Computed values

compound	space group	system	theory	remark	result	experiment
cubic TlCsCl3	Pm-3m, No. 221	-	SevenNet-0 (machine-learned potential)	-	volume per atom 34.9 Å³/atom	-
B2 AlRh	Pm-3m, No. 221	-	DFT (PBEsol)	-	volume per atom 13.3 Å³/atom	-
monoclinic Pb3Se2Te	C2/m, No. 12	(001) plane strained biaxially by +2%, remaining dimensions unchanged	DFT-LDA	-	strain energy 8.677 meV atom⁻¹; mean biaxial stress (tension positive) 2.275 GPa	-
orthorhombic Ni2Hf3Si3	Cmcm, No. 63	-	DFT (PBE)	-	magnetic moment per atom 0.00 μB/atom	-
tetragonal Cu3Pd3CoMn	P-4m2, No. 115	-	DFT (PBEsol)	-	D_calc 10.02 g/cm3; mean nearest-neighbour distance 2.580 Å; a-axis lattice constant 3.731 Å; length of lattice vector c 7.426 Å; average nearest-neighbor distance at the 12-coordinate Cu site 2.619 Å	-
tetragonal Ru2YSi2	I4/mmm, No. 139	-	DFT (PBEsol)	-	volume per atom 16.3 Å³/atom	-
hexagonal SnSb	P6/mmm, No. 191	-	r2SCAN meta-GGA	-	min. optical phonon freq. at Γ (imag. as negative) 32.00 1/cm	-
fluorite RuO2	-	P = 3 GPa	DFT (PBEsol)	-	relative enthalpy ΔH (vs. rutile phase) 146.4 meV atom⁻¹	-
trigonal Al2LaGe2	P-3m1, No. 164	(0001) plane strained biaxially by +1.5%, remaining dimensions unchanged	PBE+SOC	-	DOS within ~0.2 eV of EF 0.365 states/eV per atom	-
rhombohedral BiSb3Te6	R3m, No. 160	biaxially strained by -0.5% in the (0001) plane	DFT-LDA	-	volume per atom 31.3 Å³/atom	-
rhombohedral HfCdMgGeO6	R3, No. 146	-	r2SCAN meta-GGA	-	E_f -2.57 eV/atom	-
orthorhombic Mo2WZrS8	Pmm2, No. 25	[100] axis strained uniaxially by -2%	GFN1-xTB (tight binding)	doubtful: it relaxed to a cell whose proportions differ from the given one's by over 8%	volume per atom 18.2 Å³/atom	-
rhombohedral Zn3MgCa2O6	R3, No. 146	biaxially strained by -3% in the (0001) plane	DFT (PBE)	-	out-of-plane strain normal to (0001) 2.823 %	-
hexagonal Ni3Mn3AsP2	P-6, No. 174	-	MS2	doubtful: it includes the strain energy of another functional's geometry	E_f -0.45 eV/atom	-
Bi3Se4	R-3m	+1.6% uniaxial strain along [1-100]	PBE+D3(BJ)	-	length of lattice vector c 37.21 Å; D_calc 7.919 g/cm3; mean nearest-neighbour distance 2.908 Å; minimum first-shell distance around Se 2.862 Å; first-shell Se bond distance (max.) 3.147 Å; mean lateral strain ε_lat -0.867 %	unstrained Bi3Se4 (R-3m): a = 4.29, c = 41.1 Å
tetragonal Cu3Pd2	P4/mmm, No. 123	-	SCAN	doubtful	DOS within ~0.2 eV of EF 0.359 states/eV per atom	-